Calculated properties

crystal  space group  method  remark  result  experiment
UPd₂Al₃  P6/mmm  DFT (PBEsol)  not the ground state  V/N 17.1 Å³ per atom  -
Mn₆Si₃Ge  R3m  MACE-MPA-0 (machine-learned potential)  -  V/N 13.1 Å³ per atom  -
Rb₂LiScH₆  Fm3̄m  DFT (r2SCAN)  -  θD^el 332.3 K  -
A-type La₂O₃  -  DFT (PBEsol)  -  lowest ω_opt(Γ) (< 0 if imaginary) 104.0 1/cm; average electronic part of the relative permittivity 4.873; static refractive index n(0) averaged over directions 2.207; extraordinary minus ordinary refractive index -0.016  electronic permittivity 4 (refractive index squared), refractive index 2.03 (at 589 nm, only one index listed)